DFT results

compound & symmetry & theory & remark & enthalpy of formation [eV/atom] & experimental value \\
\hline
C6H6AlIO2 & P-1 & rVV10 & - & -0.5 & - \\
Pb$_{2}$CdBeSe$_{4}$ & P3m1, no. 156 & DFT-LDA & doubtful: it includes the strain energy of another functional's geometry & -0.3 & - \\
Pt$_{2}$Fe$_{5}$Pd & Imm2, no. 44 & HSE06 hybrid DFT & doubtful: it includes the strain energy of another functional's geometry & -0.1 & - \\
laitakarite (Bi$_{4}$Se$_{3}$) & R$\bar{3}$m, no. 166 & rev-vdW-DF2 & - & -0.3 & - \\
HfZrPtS3Se3 & Cm & r2SCAN meta-GGA & doubtful: it includes the strain energy of another functional's geometry & -1.2 & - \\
FeNiF6 & R-3 & r2SCAN meta-GGA & - & -2.2 & - \\
CuBiS$_{2}$ & I$\bar{4}$2d, no. 122 & r2SCAN meta-GGA & - & -0.2 & CuBiS2 (Pnma): formation enthalpy -138.2 kJ/mol (298 K, EMF) \\
BaCuZn$_{2}$ & R$\bar{3}$m, no. 166 & r2SCAN meta-GGA & - & -0.2 & - \\
V2GaSi & P63/mmc & AM05 & - & 0.0 & - \\
Cs$_{2}$Hg$_{2}$Te$_{3}$ & C2/m, no. 12 & WC & doubtful: it includes the strain energy of another functional's geometry & -0.7 & - \\
AgF$_{2}$H & R$\bar{3}$m, no. 166 & DFT-LDA & - & -1.4 & - \\
La2Ir3GaSi4 & P-4m2 & PET-MAD-S 1.6 (machine-learned potential) & - & -0.9 & - \\